First-principles data

With r²SCAN+rVV10, we obtain for the reaction Hf-O + H2 → Hf-H + H-O of one molecule with one Hf-O bond in amorphous HfSiO₄ network (at one 2.07 Å bond picked as typical, with the attacked Hf bonded to 6 O, and the leaving O to 1 Si and 2 Hf at angles of 100° and 141° to the bond, before the molecule comes) (remark: a learned potential made the glass) a Bader charge on Hf at the site of attack of 2.69 e and a Bader charge of the leaving oxygen of -1.43 e.

With r²SCAN+rVV10, we obtain for the reaction Hf-O + H2O → Hf-OH + H-O of one molecule with one Hf-O bond in amorphous HfO2 (at one 2.2 Å bond picked as typical, with the attacked Hf bonded to 6 O, and the leaving O to 4 Hf at angles of 99°, 102° and 105° to the bond, at the transition state) (remark: a learned potential made the glass; other bonds change too; the attacked bond doesn't fully break; a higher saddle may lie on the way) a Bader charge on Hf at the site of attack of 2.64 e, a Bader charge of the leaving oxygen of -1.38 e, a net Bader charge on the reacting molecule's O of -1.32 e and a transferred-H Bader charge of 0.66 e.

Calculations on the reaction Hf-O + H2O → Hf-OH + H-O of one molecule with one Hf-O bond in amorphous Hf₂Si₂O₅N₂ network (at one 2.11 Å bond picked as typical, with the attacked Hf bonded to 4 O and 2 N, and the leaving O to 1 Si and 2 Hf at angles of 97° and 100° to the bond, with the molecule beside it, before it reacts) with r²SCAN+rVV10 (remark: a learned potential made the glass; other bonds change too) yield a Bader charge on Hf at the site of attack of 2.53 e, a Bader charge of the leaving oxygen of -1.47 e, a net Bader charge on the reacting molecule's O of -1.32 e and a transferred-H Bader charge of 0.66 e.